First-principles data

compound & functional & remark & result \\
\hline
the gas-phase abstraction TaF5 + SiCl3 → TaF4 + SiCl3F & PW6B95-D3(BJ)//ωB97X-D3(BJ) & the same calculation in ωB97M-V missed its lab check on activation energies; a lower saddle may exist; strong spin-orbit coupling is left out & activation enthalpy at 298 K (from separated reactants, doublet path) 7.4 kJ/mol \\
the gas-phase reaction Ti(OMe)4 + H2 → TiH(OMe)3 + MeOH & ωB97M-V//PBE0-D3(BJ) & not checked against measurements & activation enthalpy at 298 K (one step, from separated reactants) 138.7 kJ/mol; Gibbs energy of activation at 298 K and 1 bar (one step, from separated reactants) 177 kJ/mol; Gibbs energy of activation at 500 K and 1 bar (one step, from separated reactants) 202 kJ/mol; Gibbs energy of activation at 700 K and 1 bar (one step, from separated reactants) 226 kJ/mol \\
homogeneous gas reaction SiH$_3$N(CH$_3$)$_2$ + H → SiH$_3$N(CH$_2$)(CH$_3$) + H$_2$ (abstraction by H) & PW6B95-D3(BJ)//ωB97X-D3(BJ) & the same calculation in ωB97M-V missed its lab check on activation energies & activation enthalpy at 298 K (from separated reactants, doublet path) 4.0 kJ/mol \\
the gas-phase reaction ZnMe(OEt) → ZnMe(OH) + C2H4 & ωB97M-V//PBE0-D3(BJ) & not checked against measurements & activation enthalpy at 298 K (one step) 251.5 kJ/mol; Gibbs energy of activation at 298 K and 1 bar (one step) 251 kJ/mol; Gibbs energy of activation at 500 K and 1 bar (one step) 251 kJ/mol; Gibbs energy of activation at 700 K and 1 bar (one step) 250 kJ/mol \\